Mo2ZrO8 in P-3m1
functional: GLLB-SC
directionally averaged hole effective mass (harmonic mean): 4.627 m_0

CH7N7O4 in Pc, -0.75% biaxial strain in the (001) plane
functional: r2SCAN+D3(BJ)
remark: doubtful
directionally averaged hole effective mass (harmonic mean): 4.451 m_0

GaCuBeSe3 in Cc, biaxial ε_∥ = +1%, (001) plane
functional: GLLB-SC
directionally averaged hole effective mass (harmonic mean): 0.407 m_0

C2INO in P-1
functional: r2SCAN+D3(BJ)
directionally averaged hole effective mass (harmonic mean): 1.748 m_0

CdNiF6 in R-3, uniaxial strain ε = -1% along [0001]
functional: PBEsol
directionally averaged hole effective mass (harmonic mean): 4.199 m_0
E_strain: 0.204 meV per atom
uniaxial stress σ (positive in tension): -0.471 GPa

GaTlF6 in R-3
functional: PBEsol
remark: doubtful
directionally averaged hole effective mass (harmonic mean): 2.876 m_0

zincblende BeS, biaxial ε_∥ = +1.5%, (111) plane
functional: PBEsol
directionally averaged hole effective mass (harmonic mean): 0.470 m_0
E_strain: 4.390 meV per atom
mean in-plane stress (negative in compression): 3.282 GPa

Mo2TiHfO10 in P-1
functional: r2SCAN+D3(BJ)
remark: doubtful
directionally averaged hole effective mass (harmonic mean): 0.654 m_0

Cs2PtTeO6 in P-3m1
functional: r²SCAN
remark: doubtful
directionally averaged hole effective mass (harmonic mean): 6.038 m_0

CN in Pnnm, at a pressure of 8 GPa
functional: rSCAN
directionally averaged hole effective mass (harmonic mean): 0.621 m_0

CO2 in P4_2/mnm
functional: LDA
remark: doubtful
directionally averaged hole effective mass (harmonic mean): 2.719 m_0

AlSc3Se3S3 in R3
functional: MS0
directionally averaged hole effective mass (harmonic mean): 0.521 m_0

CaSr2BaS4 in Cmmm
functional: PBEsol
directionally averaged hole effective mass (harmonic mean): 0.503 m_0

Zn2AgKF6 in P4/mmm
functional: r²SCAN
remark: doubtful
directionally averaged hole effective mass (harmonic mean): 1.216 m_0

C5H8Te3 in C2/c
functional: r2SCAN+D3(BJ)
directionally averaged hole effective mass (harmonic mean): 1.247 m_0

CuScS2 in R-3m
functional: PBEsol
directionally averaged hole effective mass (harmonic mean): 0.441 m_0
stiffness matrix element C11: 84.60 GPa
stiffness matrix element C12: 33.80 GPa
stiffness matrix element C13: 58.95 GPa
stiffness matrix element C33: 239.2 GPa

OsN3O3Br in P6_3mc
functional: PBEsol
remark: doubtful
directionally averaged hole effective mass (harmonic mean): 3.289 m_0

Na2MgBr2Cl2 in I4/mmm
functional: r²SCAN
directionally averaged hole effective mass (harmonic mean): 1.454 m_0

F in I4/m
functional: r2SCAN+D3(BJ)
directionally averaged hole effective mass (harmonic mean): 5.718 m_0

Ag2MgSiTeSe3 in Cm
functional: WC
directionally averaged hole effective mass (harmonic mean): 0.629 m_0

Cd6S5Se in R3m
functional: HLE16
directionally averaged hole effective mass (harmonic mean): 0.707 m_0

KBaAgHfS4 in P-42c
functional: LDA
directionally averaged hole effective mass (harmonic mean): 1.412 m_0

Li2NbVS4 in P-6m2
functional: PBEsol
directionally averaged hole effective mass (harmonic mean): 0.826 m_0
modulus of rigidity (Hill average): 63.65 GPa
VRH-averaged elastic modulus E: 153.8 GPa
stiffness matrix element C11: 201.8 GPa
stiffness matrix element C12: 51.58 GPa

CClN in I4mm
functional: LDA
remark: doubtful
directionally averaged hole effective mass (harmonic mean): 1.833 m_0